Calculated properties

Ta₂Sn₃S₆Se₄ (P3m1, No. 156) by r²SCAN+rVV10 → density of states within about 0.4 eV of the Fermi energy 0.268 states/eV per atom
Mn₃ZnC₂ (P6₃/mmc, No. 194), ferromagnetically ordered by DFT-LDA → density of states within about 0.4 eV of the Fermi energy 0.693 states/eV per atom, spin polarization ratio near the Fermi energy -2.08 %, maximum local spin moment 1.845 Bohr magnetons